{"formula": "Al2 C4 W3 Zr3", "sg": "No. 164", "case": "Hf atom occupying a W lattice site (6-fold site), site fraction 1/12", "xc": "PET-OMat-S (machine-learned potential)", "ΔE_sub [eV]": -1.93}
{"formula": "B2 Mo3", "sg": "No. 127", "case": "Zn atom occupying a Mo lattice site (6-fold site), site fraction 1/18", "xc": "r2SCAN", "ΔE_sub [eV]": 2.12}
{"formula": "MgRhSb", "sg": "F-43m", "case": "In substituting for Mg, 1 in 8", "xc": "optB88-vdW", "remark": "doubtful: it includes the strain energy of another functional's geometry", "ΔE_sub [eV]": 0.20}
{"formula": "A15 Mo3Ge", "case": "Zr atom occupying a Mo lattice site, site fraction 1/24", "xc": "PET-OMat-S (machine-learned potential)", "ΔE_sub [eV]": -0.24}
{"formula": "wurtzite GaN", "sg": "No. 186", "case": "Re atom occupying a Ga lattice site, site fraction 1/18", "xc": "LDA", "remark": "doubtful: it includes the strain energy of another functional's geometry", "ΔE_sub [eV]": 5.09}
{"formula": "Ruddlesden–Popper Sr3Ti2O7", "sg": "No. 139", "case": "Ir atom occupying a Sr lattice site (9-fold site), site fraction 1/12", "xc": "mBEEF", "remark": "doubtful: it includes the strain energy of another functional's geometry", "ΔE_sub [eV]": 8.95}
{"formula": "Ge3 In1 Ir4 Sr2", "sg": "No. 21", "case": "Cu atom occupying a Ge lattice site (4-fold site), site fraction 1/9", "xc": "r²SCAN+D3(BJ)-ATM+SOC", "ΔE_sub [eV]": 0.95}
{"formula": "Ag2 Au3 Sr1", "sg": "No. 191", "case": "Cu atom occupying an Au lattice site, site fraction 1/18", "xc": "rev-vdW-DF2", "remark": "doubtful: it includes the strain energy of another functional's geometry", "ΔE_sub [eV]": 0.36}
{"formula": "WSi4C5", "sg": "R3m", "case": "Ga substituting for Si (site 4 of 4), 1 in 16", "xc": "PBEsol", "remark": "doubtful: the cells may differ in a second way, such as a distortion that only some of them made, so their differences needn't come from the stated change", "ΔE_sub [eV]": 1.83}
{"formula": "Nb5 Te4", "sg": "No. 87", "case": "B atom occupying a Te lattice site, site fraction 1/12", "xc": "HSE06", "ΔE_sub [eV]": 1.29}
{"formula": "Co2 Ge2 U1", "sg": "No. 139", "case": "Cu atom occupying a Co lattice site, site fraction 1/10", "xc": "PBEsol", "remark": "doubtful", "ΔE_sub [eV]": 0.59}
{"formula": "RhNi3Al4", "sg": "P4/mmm", "case": "Cu substituting for Ni (site 1 of 2), 1 in 12", "xc": "r2SCAN", "ΔE_sub [eV]": 0.83}
{"formula": "C1 Mg1 Sb1 Sc2", "sg": "No. 10", "case": "Si atom occupying a C lattice site, site fraction 1/6", "xc": "PBEsol", "ΔE_sub [eV]": 2.03}
{"formula": "SrZnBiF", "sg": "P4/nmm", "case": "Si substituting for Bi, 1 in 8", "xc": "vdW-DF-cx", "ΔE_sub [eV]": 0.08}
{"formula": "Au1 La1 Si3 Y1", "sg": "No. 69", "case": "Cu atom occupying an Au lattice site, site fraction 1/4", "xc": "HSE06", "ΔE_sub [eV]": 0.47}
{"formula": "SC16 GaAs", "sg": "No. 205", "case": "Sn atom occupying a Ga lattice site, site fraction 1/32", "xc": "PBEsol", "remark": "doubtful", "ΔE_sub [eV]": 0.64}
{"formula": "Ag3AuSe2", "sg": "I4132", "case": "Sb substituting for Se, 1 in 8", "xc": "HSE06", "remark": "doubtful: it includes the strain energy of another functional's geometry", "ΔE_sub [eV]": 1.17}
{"formula": "Be12Fe", "sg": "I4/mmm", "case": "Pt substituting for Fe, 1 in 4", "xc": "PBEsol", "ΔE_sub [eV]": -0.92}
{"formula": "B1 Ge1 Nb2", "sg": "No. 194", "case": "Zn atom occupying a Ge lattice site, site fraction 1/8", "xc": "r2SCAN", "remark": "doubtful", "ΔE_sub [eV]": 0.95}
{"formula": "Sr2Cu3ZnSn4", "sg": "C222", "case": "Bi substituting for Sn (site 1 of 3), 1 in 12", "xc": "PET-MAD-S 1.6 (machine-learned potential)", "ΔE_sub [eV]": 0.28}
{"formula": "Ca1 Ga5 Pt1", "sg": "No. 123", "case": "Al atom occupying a Ga lattice site (12-fold site), site fraction 1/20", "xc": "LDA", "remark": "doubtful: it includes the strain energy of another functional's geometry", "ΔE_sub [eV]": 0.07}
{"formula": "C2 Si1 V4", "sg": "No. 63", "case": "Ge atom occupying a Si lattice site, site fraction 1/6", "xc": "HSE06", "remark": "doubtful: it includes the strain energy of another functional's geometry", "ΔE_sub [eV]": 0.56}
{"formula": "Fr2NaAsBr6", "sg": "Fm-3m", "case": "P substituting for As, 1 in 4", "xc": "PET-MAD-S 1.6 (machine-learned potential)", "ΔE_sub [eV]": 0.88}
{"formula": "Ga1 Ir3 Y2", "sg": "No. 194", "case": "Si atom occupying a Ga lattice site, site fraction 1/6", "xc": "PET-OMat-S (machine-learned potential)", "ΔE_sub [eV]": -0.69}
{"formula": "P1 Se3 Sn1", "sg": "No. 7", "case": "Ge atom occupying a P lattice site (site 1 of 2), site fraction 1/8", "xc": "rev-vdW-DF2", "remark": "doubtful: it includes the strain energy of another functional's geometry", "ΔE_sub [eV]": 0.23}
{"formula": "Al1 Ge1 Ta4", "sg": "No. 124", "case": "Ti atom occupying a Ta lattice site, site fraction 1/16", "xc": "r²SCAN+SOC", "remark": "doubtful: it includes the strain energy of another functional's geometry", "ΔE_sub [eV]": -0.28}
{"formula": "Co3 Fe1 Ga4", "sg": "No. 123", "case": "Si atom occupying a Ga lattice site (next to 4 Co and 4 Fe), site fraction 1/16", "xc": "r2SCAN", "remark": "doubtful", "ΔE_sub [eV]": -0.16}
{"formula": "MgLa3In12", "sg": "P4/mmm", "case": "Hf substituting for La (site 1 of 2), 1 in 6", "xc": "HSE06", "remark": "doubtful", "ΔE_sub [eV]": 2.16}
{"formula": "ordered Ba0.5Sr0.5AgP", "sg": "No. 164", "case": "Ge atom occupying a P lattice site, site fraction 1/8", "xc": "HSE06", "remark": "doubtful: it includes the strain energy of another functional's geometry", "ΔE_sub [eV]": 1.47}
{"formula": "Cu2 Hg1 S4 Si1", "sg": "No. 31", "case": "Sn atom occupying a S lattice site (site 1 of 3), site fraction 1/16", "xc": "r2SCAN", "ΔE_sub [eV]": 2.48}
{"formula": "YSc4AlN6", "sg": "Pm", "case": "Hf substituting for Sc (site 4 of 4), 1 in 16", "xc": "r²SCAN+rVV10", "remark": "doubtful: it includes the strain energy of another functional's geometry", "ΔE_sub [eV]": -0.32}
{"formula": "Hf3 Si1", "sg": "No. 223", "case": "Ta atom occupying a Hf lattice site, site fraction 1/24", "xc": "r2SCAN", "ΔE_sub [eV]": 0.12}